Crystal  Space group  Functional  Result
MgTi2P2Cl2  Cm  PET-OMat-S (machine-learned potential)  B0 41 GPa
A15 V3Ge  -  GGA-PBEsol  N(E) within ~0.2 eV of EF 1.487 states/eV per atom